First-principles data

[r2SCAN] ZrZnAl2 [P4/mmm]: volume = 17 Å^3/atom
[N12] VCuAs [P4/nmm]: C33 = 305.3 GPa, C44 = 11.29 GPa, maximum phonon frequency at Γ (simulation cell) = 344.0 1/cm, ν_VRH = 0.394, longitudinal wave speed c_L in a polycrystal = 4.912 km s⁻¹, transverse elastic wave velocity in the polycrystal = 2.056 km s⁻¹
[PBEsol] KLaSe₂ [R3̄m]: calculated energy gap = 2.2 eV
[LDA] Mg₂PtSn [P6₃/mmc]: heat of formation = -0.6 eV/atom